- tetragonal NbAlMo₆ (#123): WC electronic density of states near the Fermi level (within about 0.2 eV) 0.868 states/eV per atom
- YHfGe (P4/nmm), on the lattice of YTiGe: DFT (r2SCAN) compression modulus 125 GPa
- tetragonal SiSSe (#119): HSE06+D3 calculated VBM–CBM gap 2.08 eV
- AgIrRh4Ni2Al8 (Imm2): vdW-DF-cx (remark: doubtful: it includes the strain energy of another functional's geometry) formation energy per atom -0.77 eV per atom
- triclinic C₁₂H₁₀Br₂CdN₂O₄ (#2): r2SCAN+D3(BJ) volume per atom 11.5 Å³/atom
- monoclinic KAuCl₄ (#14), +0.8% strain applied along the [010] axis: WC CBM effective mass 0.92 mₑ
- tetragonal Sc₂Ti₂BiSb (#107): DFT (LDA) electronic density of states near the Fermi level (within about 0.2 eV) 1.110 states/eV per atom
- trigonal TlCdSbBr₆ (#149): DFT (r2SCAN) compression modulus 16 GPa